Simulation summary

With r2SCAN+rVV10//rev-vdW-DF2, we obtain for the reaction RuH* → Ru* + H* on Ru(0001) (remark: the same calculation in rev-vdW-DF2 missed its lab check) an intrinsic activation energy of the surface step, from the adsorbed reactant of 0.16 eV.
With RPBE//rev-vdW-DF2, we obtain for the dissociation step P2* → 2P* on the Si-terminated t-MoSi2(112) surface (remark: the surface itself rearranges) an intrinsic activation energy of the surface step, from the adsorbed reactant of 0.40 eV.